compound & space group & case & method & remark & principal ¹⁷O hyperfine value (smallest in size) [MHz] & principal ¹⁷O hyperfine value (middle in size) [MHz] & principal ¹⁷O hyperfine value (largest in size) [MHz] & core-polarization part of the isotropic ¹⁷O hyperfine coupling [MHz] \\
\hline
quartz-type germania & - & yttrium on the germanium site (Y$_\text{Ge}$), charge 0, spin 1/2, about C1 symmetry, nucleus: O with 1 Ge at 1.70 Å and 1 Y at 2.08 Å, 2.87 Å from the atom with the most spin & HSE06 & a lower, rearranged state exists & -1.86 & -1.98 & -26.7 & 6.84 \\
ordered Hf$_{0.5}$Zr$_{0.5}$O$_2$ & Pc & scandium on the hafnium site complexed with gallium on the hafnium site (Sc$_\text{Hf}$–Ga$_\text{Hf}$), polar orthorhombic phase, Hf and Zr in alternate (001) planes, charge -1, spin 1/2, about C1 symmetry, nucleus: O with 1 Sc at 2.05 Å, 1 Zr at 2.11 Å and 1 Hf at 2.17 Å, 2.69 Å from the atom with the most spin & HSE06 & this charge is never the stable one & -2.09 & -2.32 & -34.0 & 8.89 \\
corundum (aluminum oxide) & - & chromium on the aluminum site (Cr$_\text{Al}$), charge +2, spin 1/2, about C1 symmetry, nucleus: O with 3 Al at 1.88 to 2.02 Å and 1 Cr at 1.94 Å, 1.94 Å from the atom with the most spin & HSE06 & - & 1.26 & -4.44 & 8.64 & -1.88 \\
monoclinic HfO2 & P21/c & Ta on Hf's site next to interstitial H, charge +1, spin 1/2, about C1 symmetry, nucleus: O with 1 Ta at 2.15 Å and 3 Hf at 2.16 to 2.25 Å, 2.15 Å from the atom with the most spin & HSE06 & this charge is never the stable one & 1.57 & 2.75 & -7.51 & 1.10 \\
monoclinic zirconium dioxide & P2$_1$/c & nitrogen on the oxygen site complexed with hafnium on the zirconium site (N$_\text{O}$–Hf$_\text{Zr}$), charge 0, spin 1/2, on the O site with 3 Zr at a mean 2.09 Å, about C1 symmetry, nucleus: O with 3 Zr at 2.04 to 2.17 Å, 2.79 Å from the atom with the most spin & HSE06 & this charge is never the stable one & -5.66 & -5.95 & -22.7 & 4.56 \\
hafnon (hafnium silicate) & - & yttrium on the hafnium site (Y$_\text{Hf}$), charge 0, spin 1/2, about C1 symmetry, nucleus: O with 1 Si at 1.60 Å, 1 Hf at 2.14 Å and 1 Y at 2.36 Å, 2.45 Å from the atom with the most spin & HSE06 & the defect's images may have set the spin's place & 9.25 & 9.41 & -30.2 & 11.0 \\
B4 zinc monoxide & - & K atom occupying a Zn lattice site, charge 0, spin 1/2, about Cs symmetry, nucleus: O with 4 Zn at 1.93 to 1.99 Å, 2.85 Å from the atom with the most spin, mean of 2 alike & HSE06 & - & 3.22 & 3.29 & -19.6 & 6.39 \\
cubic Y2O3 & Ia-3 & Zn on Y's site, charge 0, spin 1/2, on the Y site with 6 O at a mean 2.28 Å, about C1 symmetry, nucleus: O with 3 Y at 2.26 to 2.37 Å, with the most spin & HSE06 & a lower, rearranged state exists & 79.8 & 81.2 & -287 & 104 \\
rutile titanium dioxide & - & rhenium on the titanium site (Re$_\text{Ti}$), charge 0, spin 3/2, about D2h symmetry, nucleus: O with 3 Ti at 1.94 to 1.99 Å, 5.45 Å from the atom with the most spin, mean of 4 alike & HSE06 & - & -0.40 & -0.48 & -0.58 & -0.07 \\
tetragonal rutile tin dioxide & - & nitrogen on the oxygen site complexed with aluminum on the tin site (N$_\text{O}$–Al$_\text{Sn}$), charge -1, spin 1/2, about C2v symmetry, nucleus: O with 3 Sn at 2.05 to 2.07 Å, 3.22 Å from the atom with the most spin, mean of 2 alike & HSE06 & - & 2.23 & 2.36 & 3.25 & -0.39 \\
alpha-quartz silica & P3$_2$21 & sulfur on the oxygen site complexed with aluminum on the silicon site (S$_\text{O}$–Al$_\text{Si}$), charge +2, spin 1/2, about C1 symmetry, nucleus: O with 2 Si at 1.59 to 1.64 Å, 3.9 Å from the atom with the most spin & HSE06 & - & -2.53 & -2.63 & -4.68 & 0.37 \\
MgO (magnesium oxide) & - & lithium on the magnesium site complexed with gallium on the magnesium site (Li$_\text{Mg}$–Ga$_\text{Mg}$), charge +1, spin 1/2, about Cs symmetry, nucleus: O with 6 Mg at 2.08 to 2.15 Å, 2.92 Å from the atom with the most spin, mean of 2 alike & HSE06 & HSE06, which gave the structure, may spread the hole too far & 4.62 & 4.66 & -17.3 & 6.03 \\
antiferrodistortive STO & - & cobalt on the titanium site (Co$_\text{Ti}$), charge -1, spin 2, about C1 symmetry, nucleus: O with 1 Ti at 1.87 Å, 1 Co at 2.01 Å and 4 Sr at 2.68 to 2.80 Å, 2.01 Å from the atom with the most spin, mean of 4 alike & HSE06 & the ground state is unsure; some of the distortion may be the host's own & -11.3 & -13.5 & -22.0 & 2.78 \\
beta-gallium(III) oxide & - & iron on the gallium site complexed with chlorine on the oxygen site (Fe$_\text{Ga}$–Cl$_\text{O}$), charge +1, spin 5/2, on the O site with 3 Ga at a mean 1.91 Å and the Ga site with 6 O at a mean 2.00 Å, about C1 symmetry, nucleus: O with 3 Ga at 1.88 to 2.04 Å and 1 Fe at 2.13 Å, 2.13 Å from the atom with the most spin & HSE06 & - & -6.76 & -7.11 & -14.4 & 1.89 \\
hexagonal lanthana & P$\bar{3}$m1 & oxygen self-interstitial complexed with zirconium on the lanthanum site (O$_\text{i}$–Zr$_\text{La}$), charge +2, spin 1/2, about C1 symmetry, nucleus: O with 1 O at 1.33 Å and 4 La at 2.60 to 2.82 Å, 1.33 Å from the atom with the most spin & HSE06 & - & 28.0 & 31.8 & -155 & 49.8 \\